First-principles data

At the HSE06 level, an As dangling bond (backed by three Ga) with added OH near the interface of HfO2 on GaAs(110) (1.1 Å into the GaAs from interface 2, the lower (110) face of GaAs against HfO2) (remark: one site in one model; a lower structure may be missing; the passivant doesn't stay bonded at the defect; the defect moves or rebonds away from this site; its depth differs with its charge; this method missed its lab check) shows a defect transition level (-1/-2) above E_V of GaAs of 0.28 eV.
At the HSE06 level, an As dangling bond (backed by two Ga and one As) with O in place of the As near the interface of Al2O3 on As-terminated GaAs(001) (1.2 Å into the GaAs from interface 2, the lower As-terminated (001) face of GaAs against Al2O3) (remark: one site in one model; one charge is only metastable; the defect moves or rebonds away from this site; this method missed its lab check) shows a defect transition level (+2/+1) above E_V of GaAs of -0.36 eV.